Task: estimate the rev-vdW-DF2 result for O2 adsorbed on Rh(111) precovered with 1.3 acac per nm² (1.57 nm² cell, acac: acetylacetonate).
Answer: nearest-neighbour O_ads–Rh_surf distance 1.98 angstrom and O-O bond length of the adsorbed species 1.43 angstrom